| formula | space group | system | functional | separation of the silicon–carbon neighbours most extended by the load at 12.5% applied tensile strain [angstrom] | separation of the silicon–carbon neighbours most extended by the load at 12.8% applied tensile strain [angstrom] |
|---|---|---|---|---|---|
| Si | Fd-3m, #227 | ordered substitutional alloy with C occupying 1/32 of the Si sites, neutral Si31C cell of symmetry I-43m, in tension along [111], other stresses relaxed | DFT-r2SCAN | 2.297 | 2.407 |